Simulation summary

crystal	system	method	remark	result
isolated Co⁰–W⁰ atom pair	ΔE = E_pair − ΣE_atom, lowest electronic state identified	scalar-relativistic Hartree-Fock	not checked against measurements; lacks spin-orbit coupling, which matters here	interaction energy (1 Å apart) 135.6 eV; interaction energy (1.1 Å apart) 82.88 eV; interaction energy (1.2 Å apart) 51.82 eV; interaction energy (1.3 Å apart) 33.63 eV; interaction energy (1.4 Å apart) 22.97 eV; interaction energy (1.5 Å apart) 16.64 eV
isolated Nb⁰–Lu⁰ atom pair	ΔE = E_pair − ΣE_atom, lowest electronic state identified	scalar-relativistic r2SCAN	not checked against measurements	interaction energy (0.8 Å apart) 578.5 eV; interaction energy (0.9 Å apart) 347.1 eV; interaction energy (1 Å apart) 209.9 eV; interaction energy (1.1 Å apart) 128.8 eV; interaction energy (1.2 Å apart) 80.18 eV; interaction energy (1.3 Å apart) 50.22 eV
isolated Tc⁰–Hf⁰ atom pair	ΔE = E_pair − ΣE_atom, lowest electronic state identified	scalar-relativistic MP2	not checked against measurements; lacks spin-orbit coupling, which matters here; less sure, as one determinant describes the pair poorly; far from CCSD(T), as second order isn't enough	interaction energy (1.4 Å apart) 18.76 eV; interaction energy (1.5 Å apart) 7.243 eV; interaction energy (1.6 Å apart) 0.350 eV; interaction energy (1.8 Å apart) -4.281 eV
isolated S⁰–La⁰ atom pair	ΔE = E_pair − ΣE_atom, lowest electronic state identified	scalar-relativistic LDA	not checked against measurements	interaction energy (0.6 Å apart) 894.7 eV; interaction energy (0.7 Å apart) 534.7 eV; interaction energy (0.8 Å apart) 342.7 eV; interaction energy (0.9 Å apart) 230.6 eV; interaction energy (1 Å apart) 155.5 eV; interaction energy (1.1 Å apart) 104.5 eV
an isolated pair of neutral Sc and Mn atoms	lowest electronic state found, relative to the separate atoms	scalar-relativistic MP2	not checked against measurements; far from CCSD(T), as second order isn't enough	interaction energy (1.1 Å apart) 28.59 eV; interaction energy (1.2 Å apart) 13.51 eV; interaction energy (1.3 Å apart) 4.327 eV; interaction energy (2 Å apart) -1.182 eV
isolated Se⁰–Kr⁰ atom pair	ΔE = E_pair − ΣE_atom, lowest electronic state identified	scalar-relativistic ωB97M-V	not checked against measurements	interaction energy (0.3 Å apart) 7898.9 eV; interaction energy (0.35 Å apart) 5322.0 eV; interaction energy (0.4 Å apart) 3716.0 eV; interaction energy (0.45 Å apart) 2648.5 eV; interaction energy (0.5 Å apart) 1951.6 eV; interaction energy (0.6 Å apart) 1101.2 eV
an isolated pair of neutral He and Ge atoms	lowest electronic state found, relative to the separate atoms	scalar-relativistic PBE0	not checked against measurements	interaction energy (0.3 Å apart) 537.4 eV; interaction energy (0.35 Å apart) 369.5 eV; interaction energy (0.4 Å apart) 265.8 eV; interaction energy (0.45 Å apart) 197.9 eV; interaction energy (0.5 Å apart) 150.7 eV; interaction energy (0.6 Å apart) 90.08 eV
isolated Co⁰–La⁰ atom pair	ΔE = E_pair − ΣE_atom, lowest electronic state identified	scalar-relativistic ωB97M-V	not checked against measurements	interaction energy (0.7 Å apart) 679.5 eV; interaction energy (0.8 Å apart) 397.6 eV; interaction energy (0.9 Å apart) 230.9 eV; interaction energy (1 Å apart) 134.3 eV; interaction energy (1.1 Å apart) 78.60 eV; interaction energy (1.2 Å apart) 45.89 eV
isolated Be⁰–Ni⁰ atom pair	ΔE = E_pair − ΣE_atom, lowest electronic state identified	scalar-relativistic CCSD(T)	not checked against measurements	interaction energy (0.35 Å apart) 634.6 eV; interaction energy (0.4 Å apart) 450.7 eV; interaction energy (0.45 Å apart) 330.1 eV; interaction energy (0.5 Å apart) 245.7 eV; interaction energy (0.6 Å apart) 137.2 eV; interaction energy (0.7 Å apart) 76.81 eV
an isolated pair of neutral P and Au atoms	lowest electronic state found, relative to the separate atoms	scalar-relativistic r2SCAN	not checked against measurements	interaction energy (2 Å apart) -2.520 eV
isolated Co⁰–Zr⁰ atom pair	ΔE = E_pair − ΣE_atom, lowest electronic state identified	scalar-relativistic LDA	not checked against measurements	interaction energy (0.25 Å apart) 10928.9 eV; interaction energy (0.3 Å apart) 7120.2 eV; interaction energy (0.35 Å apart) 4735.7 eV; interaction energy (0.4 Å apart) 3295.5 eV; interaction energy (0.45 Å apart) 2355.9 eV; interaction energy (0.5 Å apart) 1714.9 eV
isolated Cl⁰–Ba⁰ atom pair	ΔE = E_pair − ΣE_atom, lowest electronic state identified	scalar-relativistic MP2	not checked against measurements	interaction energy (1.5 Å apart) 26.22 eV; interaction energy (1.6 Å apart) 17.14 eV; interaction energy (1.8 Å apart) 5.948 eV; interaction energy (2 Å apart) 0.151 eV; interaction energy (2.2 Å apart) -2.760 eV
isolated O⁰–Ni⁰ atom pair	ΔE = E_pair − ΣE_atom, lowest electronic state identified	scalar-relativistic Hartree-Fock	not checked against measurements	interaction energy (0.9 Å apart) 45.18 eV; interaction energy (1 Å apart) 27.36 eV; interaction energy (1.1 Å apart) 16.35 eV; interaction energy (1.2 Å apart) 9.463 eV; interaction energy (1.3 Å apart) 5.317 eV; interaction energy (1.4 Å apart) 2.878 eV
an isolated pair of neutral He and Cd atoms	lowest electronic state found, relative to the separate atoms	scalar-relativistic Hartree-Fock	not checked against measurements	interaction energy (1.3 Å apart) 7.292 eV; interaction energy (1.4 Å apart) 5.203 eV; interaction energy (1.5 Å apart) 3.801 eV; interaction energy (1.6 Å apart) 2.838 eV; interaction energy (1.8 Å apart) 1.666 eV; interaction energy (2 Å apart) 1.023 eV
isolated Ca⁰–Pb⁰ atom pair	ΔE = E_pair − ΣE_atom, lowest electronic state identified	scalar-relativistic ωB97M-V	not checked against measurements; lacks spin-orbit coupling, which matters here	interaction energy (1.6 Å apart) 21.01 eV; interaction energy (1.8 Å apart) 10.34 eV; interaction energy (2 Å apart) 5.207 eV; interaction energy (2.2 Å apart) 2.417 eV; interaction energy (2.4 Å apart) 0.569 eV; interaction energy (2.6 Å apart) -0.381 eV
an isolated pair of neutral Ca and Cu atoms	lowest electronic state found, relative to the separate atoms	scalar-relativistic ωB97M-V	not checked against measurements	interaction energy (1.8 Å apart) 2.146 eV; interaction energy (2 Å apart) 0.452 eV; interaction energy (2.2 Å apart) -0.474 eV
isolated Ne⁰–Al⁰ atom pair	ΔE = E_pair − ΣE_atom, lowest electronic state identified	scalar-relativistic Hartree-Fock	not checked against measurements	interaction energy (2.6 Å apart) 0.224 eV; interaction energy (2.8 Å apart) 0.132 eV; interaction energy (3 Å apart) 0.076 eV
isolated V⁰–Ni⁰ atom pair	ΔE = E_pair − ΣE_atom, lowest electronic state identified	scalar-relativistic MP2	not checked against measurements; less sure, as one determinant describes the pair poorly; far from CCSD(T), as second order isn't enough	interaction energy (1.6 Å apart) -1.419 eV; interaction energy (1.8 Å apart) -2.460 eV
isolated He⁰–Li⁰ atom pair	ΔE = E_pair − ΣE_atom, lowest electronic state identified	scalar-relativistic Hartree-Fock	not checked against measurements	interaction energy (0.6 Å apart) 23.08 eV; interaction energy (0.7 Å apart) 14.27 eV; interaction energy (0.8 Å apart) 8.852 eV; interaction energy (0.9 Å apart) 5.524 eV; interaction energy (1 Å apart) 3.485 eV; interaction energy (1.1 Å apart) 2.240 eV
isolated Cd⁰–In⁰ atom pair	ΔE = E_pair − ΣE_atom, lowest electronic state identified	scalar-relativistic ωB97M-V	not checked against measurements	interaction energy (2.4 Å apart) 0.592 eV; interaction energy (2.6 Å apart) 0.072 eV; interaction energy (2.8 Å apart) -0.143 eV
isolated C⁰–In⁰ atom pair	ΔE = E_pair − ΣE_atom, lowest electronic state identified	scalar-relativistic PBE0	not checked against measurements	interaction energy (1.6 Å apart) 1.233 eV; interaction energy (1.8 Å apart) -1.637 eV; interaction energy (2 Å apart) -2.730 eV
an isolated pair of neutral Ca and Pt atoms	lowest electronic state found, relative to the separate atoms	scalar-relativistic ωB97M-V	not checked against measurements; lacks spin-orbit coupling, which matters here	interaction energy (1 Å apart) 144.9 eV; interaction energy (1.1 Å apart) 90.18 eV; interaction energy (1.2 Å apart) 56.04 eV; interaction energy (1.3 Å apart) 34.29 eV; interaction energy (1.4 Å apart) 20.41 eV; interaction energy (1.5 Å apart) 11.59 eV
an isolated pair of neutral Be and Pd atoms	lowest electronic state found, relative to the separate atoms	scalar-relativistic ωB97M-V	not checked against measurements	interaction energy (0.9 Å apart) 49.37 eV; interaction energy (1 Å apart) 28.85 eV; interaction energy (1.1 Å apart) 16.60 eV; interaction energy (1.2 Å apart) 9.198 eV; interaction energy (1.3 Å apart) 4.655 eV; interaction energy (1.4 Å apart) 1.830 eV
isolated He⁰–Cl⁰ atom pair	ΔE = E_pair − ΣE_atom, lowest electronic state identified	scalar-relativistic CCSD(T)	not checked against measurements	interaction energy (1.2 Å apart) 6.223 eV; interaction energy (1.3 Å apart) 4.461 eV; interaction energy (1.4 Å apart) 3.189 eV; interaction energy (1.5 Å apart) 2.269 eV; interaction energy (1.6 Å apart) 1.604 eV; interaction energy (1.8 Å apart) 0.783 eV